{"formula": "SrMgSn(PO4)2", "sg": "No. 2", "xc": "DFT-r2SCAN", "heat of formation [eV atom⁻¹]": -2.63}
{"formula": "Cs2Np2SeS3", "sg": "P3m1", "xc": "r²SCAN+rVV10", "heat of formation [eV atom⁻¹]": -1.90}
{"formula": "Sc3OsZn2", "sg": "No. 65", "xc": "DFT-r2SCAN", "heat of formation [eV atom⁻¹]": -0.48}
{"formula": "ZrMnCoSi2", "sg": "I-4m2", "xc": "DFT-r2SCAN", "heat of formation [eV atom⁻¹]": -0.64}